Simulation summary

## GaInP2 (P3m1), +3% strain applied along the [11-20] axis
PBEsol results
⟨ε⊥⟩: -0.754 %

## Zn5HgTe6 (Pm)
HSE06@PBE results
theoretical band gap Eg: 1.6 eV